Computed values

We ran rev-vdW-DF2 on the reaction Ni(Me-amd)2* → Ni(Me-amd)* + Me-amd* on Ni-terminated δ-Ni2Si(100) (axes b < a < c) precovered with 6.4 CH3 per nm² (1.57 nm² cell, Me-amd: N,N'-dimethylacetamidinate) (remark: the barrier may be too high, as the path starts above the reactants' lowest state; the saddle has no imaginary mode on a rigid slab; the surface itself rearranges; the layer rearranges into a higher form than its reference, and a lower one may exist; DFT didn't follow the whole path; the saddle is mainly another motion than the bond's breaking) and found that its Ni-N distance in the transition state (breaking bond) is 2.13 Å, its net Bader charge on the adsorbate in the transition state is -0.52 e and its zero-point correction to the forward barrier is 0.02 eV.
When the reaction Ni(CH3NC(CH2)NCH3)(Me-amd)* → Ni(Me-amd)* + CH3NC(CH2)NCH3* on Si-terminated NiSi2(111) (Me-amd: N,N'-dimethylacetamidinate) is calculated with rev-vdW-DF2, the Ni-N distance in the transition state (breaking bond) is 2.29 Å, the magnitude of the transition state's imaginary frequency (rigid slab) is 88 cm-1, the net Bader charge on the adsorbate in the transition state is -2.03 e and the zero-point correction to the forward barrier is 0.00 eV.
When the reaction Ni(dmap)* + H* → Ni* + Hdmap* on Ni/Si-terminated NiSi(111) (Hdmap: 1-dimethylamino-2-propanol, dmap: 1-dimethylamino-2-propoxide) is calculated with rev-vdW-DF2 (remark: the saddle is only one stage's, and another may be higher; a much lower path may exist; DFT didn't follow the whole path), the Ni-N distance in the transition state (breaking bond) is 2.05 Å, the O-H distance in the transition state (forming bond) is 1.35 Å, the magnitude of the transition state's imaginary frequency (rigid slab) is 1225 cm-1, the net Bader charge on the adsorbate in the transition state is -0.48 e and the zero-point correction to the forward barrier is -0.09 eV.
When the reaction Ni(Me-amd)2* + H* → Ni(Me-amd)* + HMe-amd* on Al/Ni-terminated NiAl(110) (HMe-amd: N,N'-dimethylacetamidine, Me-amd: N,N'-dimethylacetamidinate) is calculated with rev-vdW-DF2 (remark: the saddle is only one stage's, and another may be higher; DFT didn't follow the whole path), the Ni-N distance in the transition state (breaking bond) is 1.98 Å, the N-H distance in the transition state (forming bond) is 1.42 Å, the magnitude of the transition state's imaginary frequency (rigid slab) is 1163 cm-1, the net Bader charge on the adsorbate in the transition state is -1.63 e and the zero-point correction to the forward barrier is -0.05 eV.